Simulation summary

- AlCuF₆ (R3̄): GGA-PBEsol magnetic moment 0.25 μB per atom
- Co₁₀Mn₈NiPd (I4/mmm), at 5 GPa: MACE-MPA-0 (machine-learned potential) volume 11.6 Å³ per atom
- AgO₃Se (C2/m): DFT-LDA (remark: without LO-TO splitting) highest zone-center phonon 711 cm⁻¹
- Co₈Fe₃Ir₃ (Cmmm), +3% uniaxial strain along [010]: GGA-PBEsol magnetic moment 1.49 μB per atom
- monoclinic BaBiO₃ (C2/m), +3% uniaxial strain along [001]: r2SCAN meta-GGA energy relative to the unstrained cell 7.197 meV/atom, uniaxial stress, positive in tension 4.707 GPa
- FeO₆Sr₂Ta (P4/mmm), +1% biaxial strain in the (001) plane: N12-SX magnetic moment 0.50 μB per atom
- AsAu₃Ba₂Pb₄ (P4̄m2): GGA-PBEsol (remark: doubtful) density of states within about 0.2 eV of the Fermi level 0.477 states/eV per atom
- AlCuSiTe₄ (I4̄): GGA-PBEsol bulk modulus 36 GPa
- BaCa₂FInO₄ (I4/mcm): SevenNet-0 (machine-learned potential) formation energy -2.63 eV per atom
- CaNb₂O₈Zr (I4̄m2), +3% shear strain between [110] and [001]: HSE06 hybrid DFT onset of strong absorption (10 per μm) 5.878 eV, reflectance at 589 nm 11.00 %, refractive index at 589 nm 1.992, extinction coefficient at 589 nm 0.000, refractive index at 193 nm 2.771, extinction coefficient at 193 nm 0.489
- HfNbO₆Sr₂ (P4/mmm): MACE-MPA-0 (machine-learned potential) lowest optical phonon at the zone centre (negative if imaginary) -44.11 cm⁻¹
- AgBC₄N₄ (P4̄3m), +1.6% uniaxial strain along [001], other dimensions held: DFT-LDA electron effective mass 2.87 electron masses
- Mn₇Ni (I4/mmm): MACE-MPA-0 (machine-learned potential) (remark: not the ground state) bulk modulus 125 GPa
- Ta₄Ti₅ (I4/mmm): r2SCAN meta-GGA density of states within about 0.2 eV of the Fermi level 1.803 states/eV per atom
- HfPbPd (F4̄3m): DFT-LDA electron effective mass 0.48 electron masses
- GeInS₃ (P3̄1m): r2SCAN+rVV10 computed band gap 1.43 eV
- TeV (Cmcm), -1.2% uniaxial strain along [100]: GGA-PBEsol magnetic moment 0.00 μB per atom
- Dy₂O₃ (P3̄m1): GGA-PBEsol magnetic moment 2.00 μB per atom
- Fe2Ni2OsIr7 (Cmm2): PET-OMat-S (machine-learned potential) lowest optical phonon at the zone centre (negative if imaginary) 86.57 cm⁻¹
- CrSn2O6 (P42/mnm): r2SCAN meta-GGA computed band gap 0.32 eV
- Ag₆Au₃BiSn₂ (P3m1): PET-OMat-S (machine-learned potential) elastic constant C11 86.54 GPa, elastic constant C12 80.44 GPa, elastic constant C13 56.65 GPa, elastic constant C33 86.40 GPa, elastic constant C44 1.77 GPa
- HfZr5C3N3 (Cm), -3.6% biaxial strain in the (001) plane: PET-MAD-S 1.6 (machine-learned potential) volume 11.9 Å³ per atom
- Ga2InPAs2 (P3m1), +3% biaxial strain in the (0001) plane: GFN1-xTB (tight binding) energy relative to the unstrained cell 15.01 meV/atom, mean in-plane stress, positive in tension 3.193 GPa
- CdMgSSe₂Zn (P1): PBE0-1/3 computed band gap 3.71 eV